First-principles data

* TiAgRbBr6 (P312): r²SCAN r²SCAN energy gap without spin-orbit interaction 1.07 eV
* HgRb2CsH5 (I4/mcm): r²SCAN energy separation between the two highest valence bands 0.75 eV
* Sn2Pd2Sr (P21/m): r²SCAN DOS at E_F with SOC 0.48 per eV per atom
* Sr2Pd3AuBi4 (P-4m2): r2SCAN+rVV10 formation enthalpy -0.59 eV per atom
* La2Ca3N4 (C2/m): r²SCAN number of 5d electrons per lanthanum atom in filled states 2.0, mean energy of the filled lanthanum 5d states measured from the valence band edge -2.40 eV, number of 4f electrons per lanthanum atom in filled states 0.2, mean energy of the filled lanthanum 4f states measured from the valence band edge -1.27 eV, number of 2p electrons per nitrogen atom in filled states 4.3, mean energy of the filled nitrogen 2p states measured from the valence band edge -1.20 eV
* SrLa3Se4 (Cmmm): r2SCAN+rVV10 average QTAIM charge of Sr 1.42 e, average QTAIM charge of La 1.57 e, average QTAIM charge of Se -1.53 e
* RhCaSi2 (Cmcm): r²SCAN shortest Rh–Si bond length 2.36 Å, shortest Ca–Si bond length 3.12 Å
* TiNb6Au (Amm2): r²SCAN average QTAIM charge of Ti 1.02 e, average QTAIM charge of Nb 0.09 e, average QTAIM charge of Au -1.55 e